DFT results

Within DFT-r2SCAN, an excess Ti atom in non-crystalline Ti42C17N41 (optimized from starting points in the largest free-volume pockets, avg. over sites) (remark: not checked against measurements; a learned potential made the glass) is found to have a formation energy with μ_Ti = E(bulk Ti) of -2.03 eV.
One HCl molecule in borophosphosilicate glass with three B and two P to 14 Si (modelled as Si28B6P4O75) (at one cell's lowest site, centred 2.67 Å from the nearest atom of the undisturbed glass, closest contact H to O 1.48 Å) was studied in r2SCAN on r2SCAN+rVV10 geometries (remark: not checked against measurements; the glass is a bond-switching model; for the intact gas, which may also react with the glass), where its solution energy (relative to the free gas, negative if bound) equals -0.33 eV.
Within RPBE on r2SCAN geometries, Ni incorporated on the Ta sublattice (Ni_Ta) in tantalum disilicide (space group P6222) (remark: not checked against measurements) is found to have a solution energy of Ni relative to bulk Ni and bulk Ta of 2.08 eV.
Within DFT-r2SCAN, an extra Al atom in amorphous Al2O3 (charge +1, Fermi level at mid-gap, mean over cells' lowest sites) (remark: not checked against measurements; a learned potential made the glass) is found to have a formation energy with μ_Al = E(bulk Al) of -0.18 eV and an E_sol (ref. free Al atom) of -3.77 eV.
one excess Ge atom in hydrogenated a-SiN at 20 at.% H (charge state 0, ground-state site in each structural model, averaged over models) was studied in DFT-r2SCAN (remark: not checked against measurements; the glass is a bond-switching model; the guest binds to a flaw of the glass in some cells), where its formation energy with μ_Ge = E(bulk Ge) equals 1.41 eV and its E_sol (ref. free Ge atom) equals -2.47 eV.
Within DD-PBE0 on r2SCAN geometries, a single Ga impurity atom in glassy SiOₓ with x = 1.5 (charge state 0, ground-state site in each structural model, averaged over models) (remark: not checked against measurements; the glass is a bond-switching model; the glass settled further in some cells) is found to have an E_sol (ref. free Ga atom) of -0.39 eV.
Within r2SCAN+rVV10 on rescaled r2SCAN geometries, F at a vacancy trap site in elemental ruthenium (space group P63/mmc) (vacancy creation plus F insertion from a F2 gas reservoir, F–Ru coordination number 3) (remark: not checked against measurements) is found to have an E_sol (no ZPE) of 1.71 eV and an energy of dissolution (r2SCAN ZPVE included) of 1.73 eV.
one excess Cu atom in hydrogenated a-SiCN at 39 at.% H (defect charge +2, EF at mid-gap, mean over cells (lowest-energy site in each)) was studied in r2SCAN+rVV10 on r2SCAN geometries (remark: not checked against measurements; the glass is a bond-switching model; an electronic state is unsure; the glass settled further in some cells), where its formation energy with μ_Cu = E(bulk Cu) equals 4.50 eV and its E_sol (ref. free Cu atom) equals 0.37 eV.